1L-PtTeSe/1L-WSe2 / r2SCAN+rVV10 with HSE06 band edges / electron barrier from the lower sheet into the upper -0.918 eV
1L-phosphorene/1L-HgI2 / r2SCAN+rVV10 with HSE06 band edges / electron barrier from the lower sheet into the upper 0.0396 eV
1L-CdI2/1L-SnSe2 / r2SCAN+rVV10 with HSE06 band edges / electron barrier from the lower sheet into the upper 1.48 eV
1L-HfSeS/1L-BiITe / r2SCAN+rVV10 with HSE06 band edges / electron barrier from the lower sheet into the upper -0.0918 eV
HfS3 on phosphorene / r2SCAN+rVV10 with HSE06 band edges / electron barrier from the lower sheet into the upper -0.811 eV
HfSe3 on MoTeS / r2SCAN+rVV10 with HSE06 band edges / electron barrier from the lower sheet into the upper 0.0924 eV
1L-SrFI/1L-In2Se3-oct / r2SCAN+rVV10 with HSE06 band edges / electron barrier from the lower sheet into the upper 3.59 eV
YOBr on PtO2 / r2SCAN+rVV10 with HSE06 band edges / electron barrier from the lower sheet into the upper 2.65 eV
InOCl on SnSe2 / r2SCAN+rVV10 with HSE06 band edges / electron barrier from the lower sheet into the upper 0.590 eV
1L-MgI2/1L-WTeSe / r2SCAN+rVV10 with HSE06 band edges / electron barrier from the lower sheet into the upper 1.39 eV
SnSe2 on ZrS2 / r2SCAN+rVV10 with HSE06 band edges / electron barrier from the lower sheet into the upper -0.0722 eV
1L-InOBr/1L-GaS / r2SCAN+rVV10 with HSE06 band edges / electron barrier from the lower sheet into the upper -0.776 eV
1L-ZrSeS/1L-PtSeTe / r2SCAN+rVV10 with HSE06 band edges (remark: unreliable, as it has next to no gap) / electron barrier from the lower sheet into the upper -0.965 eV
1L-GaSe/1L-HfSe2 / r2SCAN+rVV10 with HSE06 band edges / electron barrier from the lower sheet into the upper 1.37 eV
YOI on MoSi2N4 / r2SCAN+rVV10 with HSE06 band edges / electron barrier from the lower sheet into the upper 1.15 eV
1L-MoSeS/1L-PdSe2 / r2SCAN+rVV10 with HSE06 band edges / electron barrier from the lower sheet into the upper -0.604 eV
1L-MgI2/1L-PbBi2Te4 / r2SCAN+rVV10 with HSE06 band edges / electron barrier from the lower sheet into the upper 2.42 eV
MgAl2Se4 on MoSeS / r2SCAN+rVV10 with HSE06 band edges / electron barrier from the lower sheet into the upper 1.06 eV
1L-BiOCl/1L-In2Se3-oct / r2SCAN+rVV10 with HSE06 band edges / electron barrier from the lower sheet into the upper 0.718 eV
1L-WTeS/1L-GeS / r2SCAN+rVV10 with HSE06 band edges / electron barrier from the lower sheet into the upper -1.23 eV
1L-BiOCl/1L-ZrNBr / r2SCAN+rVV10 with HSE06 band edges / electron barrier from the lower sheet into the upper -0.277 eV
1L-MoSeS/1L-PtTeS / r2SCAN+rVV10 with HSE06 band edges / electron barrier from the lower sheet into the upper 0.841 eV
PtTeSe on PtSeTe / r2SCAN+rVV10 with HSE06 band edges / electron barrier from the lower sheet into the upper -0.555 eV
1L-MgI2/1L-CdPSe3 / r2SCAN+rVV10 with HSE06 band edges / electron barrier from the lower sheet into the upper 1.35 eV